First-principles data

rhombohedral In7PAs4Sb2 in R3m was studied in DFT-r2SCAN, where its unit cell dimension a equals 4.388 Å and its lattice parameter c equals 75.42 Å. tetragonal ordered Cd0.5Zn0.5Se0.25Te0.75 in P-4m2 was studied in DFT-r2SCAN, where its unit cell dimension a equals 4.390 Å and its lattice parameter c equals 12.52 Å. Within DFT-r2SCAN, Sb(Sn) (next to 2 Ge and 2 Sn) in monoclinic ordered Sn0.4Ge0.6 in C2 (1/12 substitution) is found to have a unit cell dimension a of 13.51 Å, a lattice parameter b of 6.062 Å, a lattice parameter c of 9.544 Å, an average nearest-neighbor distance at the 4-coordinate dopant site of 2.788 Å and a per-atom volume change ΔV/V0 of 1.095 %. Within DFT-r2SCAN, Al(Zn) in monoclinic La2ZnPtO6 in C2/m (1/4 substitution) is found to have a unit cell dimension a of 9.766 Å, a lattice parameter b of 5.542 Å, a lattice parameter c of 5.693 Å, an average nearest-neighbor distance at the 6-coordinate dopant site of 1.924 Å and a per-atom volume change ΔV/V0 of -0.803 %. Within DFT-PBEsol, a (001) slab of Ba2PdGa2 (thickness ≈ 11 Å, indices referred to the ordered cell) is found to have a unit cell dimension a of 4.347 Å, a lattice parameter b of 12.34 Å, an average nearest-neighbour interatomic distance of 2.845 Å and a thickness d from the bottommost to the topmost atom of 8.314 Å. Within DFT-PBEsol, P(O) (site 1 of 2) in rhombohedral La2PbTiO6 in R3 (1/24 substitution) is found to have a unit cell dimension a of 5.940 Å, a lattice parameter c of 15.48 Å, a d_avg (doped site to nearest atom) of 2.337 Å and a per-atom volume change ΔV/V0 of 3.580 %. Fe substituting for Co (site 4 of 8) in Co4NiCu in P3m1 (4.17% Fe) was studied in DFT-r2SCAN, where its unit cell dimension a equals 2.477 Å, its lattice parameter c equals 24.39 Å, its average nearest-neighbor distance at the 12-coordinate dopant site equals 2.493 Å and its per-atom volume change ΔV/V0 equals 0.304 %. Within DFT-r2SCAN, orthorhombic HfCoSi3 in Cmmm is found to have a unit cell dimension a of 3.819 Å, a lattice parameter b of 20.37 Å, a lattice parameter c of 3.753 Å, a mass density of 7.319 g/cm3, an average nearest-neighbour interatomic distance of 2.299 Å and a minimum nearest-neighbour distance of 2.129 Å. Within DFT-PBEsol, tetragonal PuRu2Si2 in I4/mmm is found to have a unit cell dimension a of 4.098 Å and a lattice parameter c of 9.694 Å. Within DFT-r2SCAN, Bi(Si) (9-fold site) in hexagonal LaPd6Si4 in P-6m2 (1/12 substitution) is found to have a unit cell dimension a of 7.146 Å, a lattice parameter c of 4.056 Å, an average nearest-neighbor distance at the 9-coordinate dopant site of 2.754 Å and a per-atom volume change ΔV/V0 of 3.474 %. Within DFT-r2SCAN, Pt substituting for Au (site 1 of 3) in Ba3Au4 in R-3 (1 in 16) is found to have a unit cell dimension a of 14.99 Å, a lattice parameter c of 6.587 Å, an average nearest-neighbor distance at the 8-coordinate dopant site of 3.239 Å and a per-atom volume change ΔV/V0 of -0.585 %. Within r2SCAN+rVV10, Fe(Sn) (site 3 of 4) in trigonal HfSn4S3Se7 in P3m1 (1/12 substitution) is found to have a unit cell dimension a of 3.745 Å, a lattice parameter c of 30.51 Å, an average nearest-neighbor distance at the 6-coordinate dopant site of 2.406 Å and a per-atom volume change ΔV/V0 of -1.587 %. Pb(As) in tetragonal BaRh2GaAs in I4mm (1/5 substitution) was studied in DFT-r2SCAN, where its unit cell dimension a equals 4.258 Å, its lattice parameter c equals 11.98 Å, its average nearest-neighbor distance at the 4-coordinate dopant site equals 2.667 Å and its per-atom volume change ΔV/V0 equals 1.656 %. Within DFT-r2SCAN, Hg(Ga) in cubic HfCoNiGa in F-43m (1/8 substitution) is found to have a unit cell dimension a of 6.067 Å, an average nearest-neighbor distance at the 8-coordinate dopant site of 2.701 Å and a per-atom volume change ΔV/V0 of 1.212 %. Within DFT-r2SCAN, triclinic ScIn5CN5 in P1 (far configuration) is found to have a unit cell dimension a of 6.719 Å, a lattice parameter b of 6.719 Å, a lattice parameter c of 9.482 Å and a d_min(C–C) of 5.019 Å. Within DFT-r2SCAN, As(Ge) (site 2 of 6) in monoclinic Ge6Si5C in Pm (1/12 substitution) is found to have a unit cell dimension a of 6.617 Å, a lattice parameter b of 3.846 Å, a lattice parameter c of 9.278 Å, an average nearest-neighbor distance at the 4-coordinate dopant site of 2.430 Å and a per-atom volume change ΔV/V0 of 0.092 %.